CH₃CHCH adsorbate on Ru(0001) / rev-vdW-DF2 / shortest bond from adsorbate C to surface Ru 2.05 Å / shortest bond from adsorbate H to surface Ru 1.87 Å / longest C-H bond length within the adsorbate 1.20 Å / longest C-C bond length within the adsorbate 1.51 Å